Calculated properties

formula  method  remark  shortest interatomic distance to S at the top of the lowest hopping barrier [Å]  h_TS of the easiest hop (zero at the clean surface's outermost atom) [Å]  q_Bader at the saddle point of the easiest hop [e]  abs(μ_spin) on the adatom (Hirshfeld, easiest-hop saddle) [μ_B]
single Nb atom adsorbed on monolayer MoS2  r2SCAN+rVV10  -  2.39  1.73  0.84  3.34
single molybdenum adatom supported on monolayer SnS2 in the 1T phase  r2SCAN+rVV10  may depend on the cell and k-mesh; functionals disagree on its spin  2.41  1.15  0.94  3.66